* InGaZnO₄ in a low-density amorphous state at 4.75 g/cm³, In atom (neighbours O at 2.04, 2.07, 2.14, 2.16 and 2.23 Å; nearest metal Ga at 2.98 Å), melt-quench model no. 8, without defects: r2SCAN ΔSCF (remark: not checked against measurements; a learned potential made the glass) core-level In 3d binding-energy shift (relative to its element's mean in the defect-free film) -0.14 eV
* In-Ga-Zn oxide (amorphous, 2:1:2 metal atomic ratio), In atom (with a share of the trapped electrons; neighbours O at 2.15, 2.19, 2.19 and 2.19 Å; nearest metal Zn at 2.76 Å; 1.76 Å from the defect) at an O vacancy (charge 0; the missing O was bonded to 1 In, 1 Ga and 1 Zn; nearest metals Zn at 1.7 Å, In at 1.8 Å, Ga at 2.4 Å, Zn at 2.9 Å and In at 3.2 Å): HSE06 ΔSCF on r2SCAN geometries (remark: not checked against measurements; a learned potential made the glass) core-level In 3d binding-energy shift (relative to its element's mean in the defect-free film) -0.66 eV
* In₂O₃ in the amorphous state, In atom (neighbours O at 2.10, 2.18, 2.22 and 2.32 Å; H at 1.78 Å; nearest metal In at 3.27 Å; 1.77 Å from the defect) at an O vacancy holding one H (charge +1; as H on metal; the missing O was bonded to 4 In; nearest metals In at 1.8 Å, In at 2.6 Å, In at 2.6 Å, In at 3.6 Å and In at 3.6 Å): r2SCAN ΔSCF (remark: not checked against measurements; a learned potential made the glass; includes a lasting rearrangement of the glass; without the cell's charged background, about 0.2 eV higher per unit of positive charge) core-level In 3d binding-energy shift (relative to its element's mean in the defect-free film) 0.06 eV
* amorphous In-Ga-Zn oxide (In:Ga:Zn = 4:2:3), In atom (with a share of the trapped electrons; neighbours O at 2.12, 2.15, 2.19, 2.36 and 2.42 Å; nearest metal Zn at 2.78 Å; 4.71 Å from the defect) at interstitial H (charge -1; as a hydroxyl; nearest metals Ga at 2.3 Å, Zn at 2.5 Å, Zn at 2.5 Å, Zn at 2.5 Å and Ga at 2.6 Å): r2SCAN ΔSCF (remark: not checked against measurements; a learned potential made the glass; it may ionize in a larger cell; metals trap two of the electrons, and in HSE06 such forms are almost never as stable as charge +1; without the cell's charged background, about 0.2 eV higher per unit of positive charge) core-level In 3d binding-energy shift (relative to its element's mean in the defect-free film) -0.85 eV
* In-Ga-Zn oxide (amorphous, 4:1:1 metal atomic ratio), In atom (neighbours O at 2.07, 2.11, 2.16 and 2.21 Å; H at 1.80 Å; nearest metal Ga at 3.03 Å; 1.6 Å from the defect) at an O vacancy holding two H (charge +2; as one H on metal and a hydroxyl; the missing O was bonded to 2 In, 1 Ga and 1 Zn; nearest metals In at 1.6 Å, Ga at 2.4 Å, In at 2.5 Å, Zn at 2.8 Å and In at 3.7 Å): r2SCAN ΔSCF (remark: not checked against measurements; a learned potential made the glass; without the cell's charged background, about 0.2 eV higher per unit of positive charge) core-level In 3d binding-energy shift (relative to its element's mean in the defect-free film) 0.06 eV
* In-Ga-Zn oxide (amorphous, 2:1:1 metal atomic ratio), In atom (neighbours O at 2.04, 2.04, 2.18, 2.18 and 2.29 Å; nearest metal Zn at 2.92 Å; 2.57 Å from the defect) at interstitial H (charge +1; as a hydroxyl; nearest metals In at 2.6 Å, Ga at 2.6 Å, In at 2.7 Å, Ga at 2.8 Å and In at 2.8 Å): HSE06 ΔSCF on r2SCAN geometries (remark: not checked against measurements; a learned potential made the glass; without the cell's charged background, about 0.2 eV higher per unit of positive charge) core-level In 3d binding-energy shift (relative to its element's mean in the defect-free film) 0.53 eV
* amorphous In-Ga-Zn oxide (In:Ga:Zn = 3:1:2), In atom (with a share of the trapped electrons; neighbours O at 2.15, 2.22 and 2.49 Å; nearest metal Zn at 2.96 Å; 3.93 Å from the defect) at interstitial H (charge -1; as a hydroxyl; nearest metals Zn at 2.4 Å, Zn at 2.4 Å, Zn at 2.6 Å, In at 2.6 Å and In at 2.7 Å): r2SCAN ΔSCF (remark: not checked against measurements; a learned potential made the glass; it may ionize in a larger cell; metals trap two of the electrons, and in HSE06 such forms are almost never as stable as charge +1; without the cell's charged background, about 0.2 eV higher per unit of positive charge) core-level In 3d binding-energy shift (relative to its element's mean in the defect-free film) -0.84 eV
* amorphous In-Ga-Zn oxide (In:Ga:Zn = 10:1:1), In atom (neighbours O at 2.12, 2.18, 2.19, 2.19 and 2.44 Å; H at 1.78 Å; nearest metal Ga at 3.19 Å; 1.78 Å from the defect) at interstitial H (charge -1; as H on metal; nearest metals In at 1.8 Å, In at 2.0 Å, Ga at 3.2 Å, In at 3.3 Å and Zn at 3.5 Å): r2SCAN ΔSCF (remark: not checked against measurements; a learned potential made the glass; usually not the lowest form at this charge; without the cell's charged background, about 0.2 eV higher per unit of positive charge) core-level In 3d binding-energy shift (relative to its element's mean in the defect-free film) -0.28 eV